DFT results

compound & symmetry & case & method & remark & result \\
\hline
A15 CoV$_{3}$ & - & - & WC & - & density of states N(E) averaged over approximately E$_{F}$ ± 0.2 eV 0.802 states/eV per atom \\
layered NbLiO$_{2}$ & - & - & LDA+U & - & computed band gap 1.69 eV \\
Mg2SeTe & I-42d & -1.5% biaxial strain in the (100) plane & r2SCAN & - & volume per atom 29.4 Å³/atom \\
Mg$_{2}$SrCs$_{2}$S$_{4}$ & C2/m, no. 12 & (001) plane strained biaxially by +0.8% & HSE06 & - & computed smallest valence-to-conduction band gap at the same k-point 3.720 eV; strain-induced change in total energy 0.742 meV/atom; average of the two in-plane principal stresses (tension taken as positive) 0.489 GPa \\
LaCuO3 & R-3c & +2.4% uniaxial strain along [0001] & r2SCAN & - & average lateral strain -0.752 % \\
PbPtMg$_{2}$Sr & Fmm2, no. 42 & - & HSE03 & - & volume per atom 25.5 Å³/atom \\
NbTa$_{2}$VC$_{4}$ & Pmmm, no. 47 & - & HISS & - & computed band gap 0.00 eV \\
chalcopyrite TlAgSe$_{2}$ & I-42d, no. 122 & - & r2SCAN+SOC & - & E$_{form}$ -0.25 eV atom⁻¹ \\
Zn$_{2}$HfMg & Fm-3m, no. 225 & using the MgTiZn$_{2}$ cell parameters & HSE06 & - & computed band gap 0.00 eV \\
HfSi3C4 & P-4m2 & - & DD-RSH-CAM & - & computed band gap 1.52 eV \\
Na2TiTeO6 & R3 & -1.6% biaxial strain in the (0001) plane & HSE06 & without LO-TO splitting & highest optical phonon frequency at Γ 740 cm⁻¹ \\
Ti$_{6}$O & P-31m, no. 162 & - & PBEsol+DMFT & - & maximum long-time d-shell magnetic moment in the paramagnetic phase 0.115 μ_B; maximum equal-time d-shell moment 1.648 μ_B; ratio of the quasiparticle effective mass to the band mass 1.247 \\